Ir65Ta35 (amorphous), melt-quench model
functional: DFT (PBEsol)
remark: a learned potential made the glass
Ta–Ta distance of closest approach: 2.71 Å
d_min(Ta–Ir): 2.44 Å
Ir–Ir distance of closest approach: 2.44 Å